Calculated properties

r²SCAN, with independent particles predicts that IrLuSn in #189 has a thin-film extinction coefficient (k) at λ = 193 nm of 2.21, a film n at 193 nm of 1.55 and a thickness for OD 3 at 193 nm of 49 nm.